r2SCAN predicts that an oxygen vacancy adjacent to a hafnium vacancy in ferroelectric orthorhombic hafnium oxide (remark: v_Hf(-4) may not be converged; v_Hf can rearrange into a lower defect) has an association energy for (V_Hf–V_O)²⁻ formed from V_Hf⁴⁻ + V_O²⁺ (> 0 is attractive) of 3.15 eV and an association energy for (V_Hf–V_O)³⁻ formed from V_Hf⁴⁻ + V_O¹⁺ (> 0 is attractive) of 1.83 eV.